Task: estimate the RPBE on r2SCAN+rVV10 geometries result for a short-circuit capacitor model of (001) ZrO2 in the monoclinic P21/c structure, contacted on both sides by RuO2(100) with O termination (8 cation planes thick, clamped to the polar phase's lattice, twofold axis a along the polar phase's long axis, rutile RuO2 strained to fit the film, abrupt single-domain model) (remark: not checked against measurements; an electrode reconstructed; an energy is sensitive to spin; an electrode reconstructed in the reference capacitor; the film didn't stay polar in the reference capacitor).
Answer: energy relative to the same capacitor with a film that started polar -31 meV per formula unit